DFT results

| Compound | Symmetry | System | Theory | Remark | Result |
|---|---|---|---|---|---|
| O2 adsorbed on θ-TaN(0001) terminated by a complete layer of NH at the sites of the next N | - | adsorbed without dissociation, 1.12/nm² | r²SCAN+rVV10 | the program warned about an electronic state; an idealized termination | shortest N-H···O hydrogen bond length, from surface H to acceptor O 2.12 Å; largest change in O–O bond distance upon adsorption 0.036 Å |
| Ca-alloyed RP Sr2TiO4 (1 Sr → Ca per 4 f.u.) | - | stress-free, space group Cm, the ideal Ruddlesden-Popper cell's axes a ≤ b, single domain at 0 K and fixed strain | r²SCAN+rVV10 with PBEsol's Born charges and ε∞ | this method missed its lab check; the cell is polar, so this may be a frozen ferroelectric's response | average static permittivity ⟨ε_s⟩ 53.2; static dielectric constant ε_0 in the a direction 73.6; static dielectric constant along b 66.1; c-axis static dielectric constant 19.9 |
| a-InGaZnO4 (low density, 5.53 g/cc) | - | O atom (bonded to 1 In, 1 Ga and 1 Zn; 2.73 Å from the defect) at an O vacancy holding one H (charge +1; as H on metal; the missing O was bonded to 3 In and 1 Ga; nearest metals Ga at 1.9 Å, In at 2.2 Å, In at 2.4 Å, In at 2.6 Å and Zn at 3.3 Å) | DFT-r2SCAN | not checked against measurements; a learned potential made the glass; includes a lasting rearrangement of the glass; without the cell's charged background, about 0.2 eV higher per unit of positive charge; with the core hole its sign may differ | O 1s binding energy shift in the initial-state approximation, relative to the O mean in the pristine film -0.30 eV; initial-state O 1s core-level binding energy shift relative to the same atom in the defect-free structure 0.13 eV |
| Sn on Mo's site in free-standing monolayer 2H-MoS2 | - | - | r²SCAN+rVV10 | a lower bound, as the guest's own compounds aren't counted; not checked against measurements | formation energy E_f of the neutral defect in the Mo-rich limit, relative to alpha-Sn 5.26 eV; formation energy E_f of the neutral defect in the S-rich limit, relative to alpha-Sn 2.49 eV |
| W substituted at the Cu position in non-crystalline Cu50Ta50 | - | average over sites | RPBE on r²SCAN geometries | the same calculation in r2SCAN missed its lab check; a learned potential made the glass; only 1 site gave a value; sites were chosen for an easy hop of the host's atom | vacancy-hop activation energy relative to Cu self-diffusion (migration barrier difference minus binding energy) 0.23 eV |
| a single Cu adatom on Mo(110) with Sb in a quarter of its top layer | - | - | transition-state theory on RPBE with r²SCAN+rVV10's prefactor | not checked against measurements; the added element's arrangement is assumed | rate constant k_hop(25 °C) per path, easiest direction 1500 s⁻¹; rate constant k_hop(100 °C) per path, easiest direction 110000 s⁻¹; rate constant k_hop(250 °C) per path, easiest direction 1.5e+07 s⁻¹; rate constant k_hop(400 °C) per path, easiest direction 2.3e+08 s⁻¹ |
| α-cristobalite SiO2(101) with 4.9 single silanols per nm² | - | C atom (in C6H14NSi; bonded to 2 H, N and C; one of 2 alike) of the adsorbed product of the step O-H* + SiMe3(NC4H8) → O-SiMe2(NC4H8)* + CH4, coverage 0.61 per nm² | r²SCAN ΔSCF on r²SCAN+rVV10 geometries | its lab check passed, but had no case like this; the product may have lower forms | E_B(C 1s) (adsorbate-free surface E_vac = 0, calibrated to one experimental line) 291.09 eV |
| monoclinic HfO2 | P21/c | Ni on Hf's site, charge 0, spin 1, about C1 symmetry, nucleus: O with 1 Ni at 2.08 Å and 3 Hf at 2.09 to 2.20 Å, 2.08 Å from the atom with the most spin | DFT-HSE06 | the ground state is unsure | oxygen-17 hyperfine interaction tensor eigenvalue closest to zero -20.9 MHz; principal component of A(¹⁷O) with the second-largest magnitude -21.0 MHz; ¹⁷O A-tensor eigenvalue of largest magnitude -39.7 MHz; core-polarization contribution to the ¹⁷O isotropic hyperfine coupling constant 4.59 MHz |
| one sulfur atom on suspended defect-free monolayer 1H-WS2 | - | - | rev-vdW-DF2 on r²SCAN+rVV10 geometries | r2SCAN+rVV10 missed the one such barrier measured; bonds of the sheet break open; the guest pulls one of the sheet's atoms from its place; changing places with one of the sheet's atoms may be far easier; changing places with one of the sheet's atoms is probably far easier; partly strain, at r2SCAN+rVV10's lattice constant | energy of the penetration transition state with respect to the isolated atom 3.68 eV |
| gas-phase dissociative electron attachment e⁻ + Nb(NMe2)2 → Nb(NMe2)⁻ + NMe2 | - | - | B2GP-PLYP-D3(BJ)//ωB97X-D3(BJ) | not checked against measurements; spin-contaminated | thermodynamic threshold energy at 0 K 3.23 eV |
| RuH2Cl + Cl⁺ + 2e⁻ channel in the electron ionization of gas-phase RuH2Cl2 | - | - | r²SCAN-D4//ωB97X-D3(BJ) | not checked against measurements; a species has a lower, rearranged form | thermodynamic threshold energy at 0 K 17.08 eV |
| hydroxylated α-Al2O3(0001) with 15.3 bridging OH/nm² | - | reaction O-H* + O-AlEt2* → (O)2AlEt* + C2H6 (later ligand exchange; following O-H* + AlEt3 → O-AlEt2* + C2H6; the grafted Al is bonded to one O and one OH of the surface), in-plane supercell area 1.37 nm² | HSE06-D3(BJ)//r²SCAN+rVV10 | r2SCAN+rVV10 missed its lab check on barriers | reaction barrier 0.79 eV; E_a,rev (from adsorbed products) 2.06 eV |
| antiparallel HfS2-on-ZrS2 bilayer along the AbC AcB → AbC BaC sliding path | - | atomic planes listed from the bottom, A/B/C for anions, layers strained to share one in-plane unit cell | DFT (LDA) | not checked against measurements; the LDA lacks long-range dispersion | interlayer binding energy (in AbC AcB stacking) 10.90 meV/Å² |
| gas-phase ion-pair formation e⁻ + BCl2(NMe3) → BCl(NMe3)⁺ + Cl⁻ + e⁻ | - | - | r²SCAN-D4//ωB97X-D3(BJ) | not checked against measurements | thermodynamic threshold energy at 0 K 6.83 eV |
| B2Ir5Mg2Ti | P4/mbm | r²SCAN geometry | DFT-PBEsol | - | resistivity–mean free path product for transport along a, constant-λ approximation 29.8 ×10⁻¹⁶ Ω m²; ρ₀λ product along c (constant mean free path approximation) 13.8 ×10⁻¹⁶ Ω m²; ρ×λ figure of merit (constant mean free path, from the isotropic average of the conductivity tensor) 21.5 ×10⁻¹⁶ Ω m² |
| gaseous Si(NMe2)2(OiPr) | - | name: bis(dimethylamido)(isopropoxo)silicon | ωB97M-V//ωB97X-D3(BJ) | - | contribution of silicon 3p atomic orbitals to the molecular orbital holding the excess electron in the relaxed anion 39 %; contribution of silicon 3s atomic orbitals to the molecular orbital holding the excess electron in the relaxed anion 22 %; contribution of nitrogen 2p atomic orbitals to the molecular orbital holding the excess electron in the relaxed anion 21 %; contribution of hydrogen 1s atomic orbitals to the molecular orbital holding the excess electron in the relaxed anion 5 %; contribution of oxygen 2p atomic orbitals to the molecular orbital holding the excess electron in the relaxed anion 5 %; root-mean-square (RMS) radius of the orbital occupied by the extra electron in the geometry-optimized anion 2.0 Å |
| (2×1)-reconstructed Si0.5Ge0.5(100) with each dimer atom capped by a single H | - | surface Si atom (bonded to Si and 2 Ge, and to C of the adsorbate; level with the adsorbate-free surface's top heavy atom) beside reacted C2H4 (turned into C2H5 (with H from the slab, on Si)), adsorbate coverage of 0.82 per nm² | PBEsol ΔSCF on r²SCAN+rVV10 geometries | one random arrangement of the alloy; other products may be lower | E_B(Si 2p3/2) (adsorbate-free surface E_vac = 0, calibrated to one experimental line) 104.22 eV; Si 2p3/2 binding energy shift relative to the substrate peak 0.14 eV |
| H adsorbed on clean Ni(110), coverage 5.9 nm⁻² | - | 0.68 nm² slab cell | rev-vdW-DF2//r²SCAN+rVV10 | its electronic state is in doubt; r2SCAN+rVV10 missed its lab check on level shifts | electron work function 4.85 eV; modification-induced work function change, ΔΦ 0.06 eV |
| t-ZrO2:Pb (P42/nmc) with 6.25% Pb on the cation sublattice and 3.12% charge-compensating V_O on the O sublattice | - | σ = 0, single SQS configuration, Zr30Pb2O62 | r²SCAN+rVV10 | - | effective coordination number of Pb 6.0; mean bond distance of Pb to its bonded neighbours 2.449 Å; effective coordination number of Zr 6.6; mean bond distance of Zr to its bonded neighbours 2.150 Å; effective coordination number of O 3.4; mean bond distance of O to its bonded neighbours 2.159 Å |
| C-type O3Y2 | - | native O interstitial, minimum-energy configuration at every charge state | DD-r²SCAN | not checked against measurements | min eig(P_ij), elastic dipole tensor, q = -2, E_F − E_VBM = 0 (positive for expansion) 8.5 eV; median eigenvalue of P_ij for q = -2 and E_F = E_v (positive = lattice expansion) 11.5 eV; P_1 in the -2 charge state for E_F = E_v (elastic dipole principal values ordered P_1 ≥ P_2 ≥ P_3, positive for dilatation of the crystal) 11.5 eV |
| Hf2Pd | I4/mmm | r²SCAN geometry | DFT-PBEsol | - | resistivity–mean free path product for transport along a, constant-λ approximation 12.1 ×10⁻¹⁶ Ω m²; ρ₀λ product along c (constant mean free path approximation) 12.1 ×10⁻¹⁶ Ω m²; ρ×λ figure of merit (constant mean free path, from the isotropic average of the conductivity tensor) 12.1 ×10⁻¹⁶ Ω m² |
| beta-N4Si3 | P63/m | Pt-for-Si substitution, 1E20 defects/cm3 of charge -4, Pt relaxes away from the ideal site, phonon scattering by carriers not included | PBEsol (partly with r²SCAN force constants) + T-matrix and Boltzmann transport | the same calculation in r2SCAN missed its lab check on dopants that give free carriers; this method makes the pure crystal's conductivity far too high | mode-averaged phonon scattering rate at 2 THz due solely to defect-induced mass disorder 10 ns⁻¹; mode-averaged phonon scattering rate at 3 THz due solely to defect-induced mass disorder 130 ns⁻¹; mode-averaged phonon scattering rate at 4 THz due solely to defect-induced mass disorder 460 ns⁻¹; mode-averaged phonon scattering rate at 6 THz due solely to defect-induced mass disorder 130 ns⁻¹; mode-averaged phonon scattering rate at 8 THz due solely to defect-induced mass disorder 79 ns⁻¹; mode-averaged phonon scattering rate at 12 THz due solely to defect-induced mass disorder 67 ns⁻¹ |
| dissociation of adsorbed MoO(NH2)Cl4 into adsorbed MoO(NH2)Cl3 and Cl on Mo/N-terminated β-Mo2N(001) | - | - | harmonic transition-state theory on r²SCAN+rVV10//rev-vdW-DF2 | the same calculation in rev-vdW-DF2 missed its lab check on barriers; may include the slab's own magnetism | log10 of the forward rate coefficient in s⁻¹ at 200 °C 9.9; log10 of the forward rate coefficient in s⁻¹ at 300 °C 10.4; log10 of the forward rate coefficient in s⁻¹ at 400 °C 10.7 |
| one F atom filling a single Co vacancy 4.1 Å beneath the Al/Co-terminated (110) facet of CoAl | - | fluorine relaxes away from the ideal site | rev-vdW-DF2 | - | h_F above the clean-surface top atomic plane -4.21 Å; shift of F from its lattice site 0.84 Å; nearest F–Al separation 2.04 Å; nearest F–Co separation 2.13 Å; net Bader charge of F -1.03 e; maximum atomic displacement d_max in the host 0.13 Å |
| Co | P63/mmc | cleavage through a sheet of Be on Co sites in the (0001) plane, 4.78 Be per nm² or 1 per 4 primitive cells of the plane, neutral cell, cut between atomic planes 1.98 Å apart, with Be on the relaxed surface after cleaving | DFT-PBEsol | - | Be Bader charge 1.16 e; shortest Be-Co interatomic distance 2.345 Å; signed perpendicular distance Δz of Be above the outermost atom of the host -0.03 Å; magnetic moment on the Be atom 0.13 Bohr magnetons |
| bare Cu2O(111) | - | ordered monolayer of the amine C10H6F17N (R-NH2 → RNH2*, R = 1H,1H,2H,2H-perfluorodecyl) | optB88-vdW on rev-vdW-DF2 geometries | this kind of calculation missed its lab check; a non-stoichiometric surface may be more stable; at one density or more, includes a rearrangement of the surface; at one density or more, the reference surface relaxed to a lower form | packing density with the lowest energy per molecule among 1.61, 2.15 and 3.23 1.61 molecules/nm² |
| gas-phase dissociative electron attachment e⁻ + Ir(C5Me5)(cod) → Ir(cod) + C5Me5⁻ | - | cod: 1,5-cyclooctadiene | ωB97M-V//ωB97X-D3(BJ) | not checked against measurements | thermodynamic threshold energy at 0 K 3.93 eV |
| amorphous In-Ga-Zn oxide (In:Ga:Zn = 1:1:4) | - | Zn atom (bonded to 4 O at 1.94 to 2.07 Å), defect-free, quenched sample 3 | LAK on r²SCAN geometries | such values missed their lab check; a learned potential made the glass | electric quadrupole interaction constant C_Q(⁶⁷Zn) -18.9 MHz |
| gas-phase reaction Al(CH3CH(CH2)CH3)2Br → Al(CH3CH(CH2)CH3)2 + Br | - | - | r²SCAN-D4//PBE0-D3(BJ) | not checked against measurements | enthalpy of reaction at 298 K 439.7 kJ mol⁻¹ |
| Ge | Fd-3m | under a constant hydrostatic pressure of 4 GPa, in tension along [111], other stresses relaxed, stress and strain counted from the hydrostatic state | DFT-r2SCAN | - | minimum Ge–Ge distance at maximum stress among atoms that are neighbors in the unstrained crystal 2.46 Å; d_max(Ge–Ge) at peak stress over the neighbour pairs of the undeformed lattice 2.82 Å |
| scission of CH2NH* into CHNH* and H* on the (100) face of the δ phase of Ni2Si terminated by Ni (axes b < a < c) | - | - | harmonic transition-state theory on optB88-vdW//rev-vdW-DF2 | the same calculation in rev-vdW-DF2 missed its lab check on barriers | log10 of the forward rate coefficient in s⁻¹ at 200 °C 8.8; log10 of the forward rate coefficient in s⁻¹ at 300 °C 9.6; log10 of the forward rate coefficient in s⁻¹ at 400 °C 10.2; log10 of the site-normalized backward rate constant in s⁻¹ at unit coverages, 300 °C 9.1; log10 of the reactive sticking probability at 300 °C 0.0 |
| isolated neutral Ni–I atom pair | - | zero of energy at infinitely separated atoms, lowest electronic state obtained | scalar-relativistic Hartree-Fock | not checked against measurements | two-body interaction energy at 1.3 Å separation 43.84 eV; two-body interaction energy at 1.4 Å separation 28.48 eV; two-body interaction energy at 1.5 Å separation 18.49 eV; two-body interaction energy at 1.6 Å separation 11.89 eV; two-body interaction energy at 1.8 Å separation 4.562 eV; two-body interaction energy at 2 Å separation 1.206 eV |